Computed values

With r2SCAN, we obtain for a (110)-oriented surface of V-phase Sc2AlSi2 an E_surf of 1.46 J m⁻².

Calculations on WS2:Nb (5% MoS2, [Nb] = 10^20.25 cm⁻³, growth temperature 900 °C, anion share 0.7) with VASP (PBEsol) (remark: in holes, at the solubility limit) yield a log10 of the doping limit in cm⁻³ of 20.75.

With r2SCAN, we obtain for a (0001)-oriented surface of RbYCu2Sb2 (P-3m1) an E_surf of 0.41 J m⁻².

Calculations on CuInSe2, doped with 10^20.7 cm⁻³ Zn, grown at 850 °C with anion share 1 and copper share 1 with VASP (PBEsol with hybrid band edges) (remark: a lower limit) yield a log10 concentration at the solubility limit (at./cm³) of 21.50.